| Formula | Symmetry | Case | Method | Remark | Result |
|---|---|---|---|---|---|
| low-cristobalite SiO2 (101) facet carrying trimethylsilyloxy groups at 2.4/nm² and OH at 2.4/nm² | - | C atom (in C5H2F6O2; bonded to 2 C and O) of reacted hexafluoroacetylacetone (enol) (turned into C6H5F6O2 (with CH3 from the slab, on Si)), coverage 0.61 per nm² | r²SCAN ΔSCF on r²SCAN+rVV10 geometries | its lab check passed, but had no case like this; one of several forms of this termination; other products may be lower | C 1s core-electron binding energy (CEBE) from the adsorbate-free substrate's vacuum level on a scale anchored to one measured line 291.80 eV |
| nickel replacing one aluminum atom in the outermost layer of the (110) surface of CoAl terminated by aluminum and cobalt | - | - | RPBE on rescaled rev-vdW-DF2 geometries | the same calculation in rev-vdW-DF2 missed its lab check on pure metals | substitution energy E_sub (Ni from FM bulk Ni, Al to bulk Al) 1.66 eV; segregation energy ΔE_seg referenced to a like site 4.1 Å beneath the surface (negative values favour this site) -0.05 eV |
| Nb2AlC MAX phase | P63/mmc | (10-11) top surface, current along [-12-10], single crystal with fully diffuse surfaces | r²SCAN + a Boltzmann size-effect model | not checked against measurements; its bulk resistivity comes from a calculation that missed its lab check | line resistivity at 295 K (5 nm CD, aspect ratio 1) 25.7 μΩ cm; line resistivity at 295 K (10 nm CD, aspect ratio 1) 18.8 μΩ cm; line resistivity at 295 K (20 nm CD, aspect ratio 1) 15.3 μΩ cm |
| bare m-HfO2(-111) surface | - | C atom (bonded to 3 H and N; C-N 1.48 Å) of intact adsorbed SiMe3(NMe2), coverage 0.76 per nm² | PBEsol ΔSCF on r²SCAN+rVV10 geometries | its lab check passed, but had no case like this | C 1s core-electron binding energy (CEBE) from the adsorbate-free substrate's vacuum level on a scale anchored to one measured line 290.96 eV |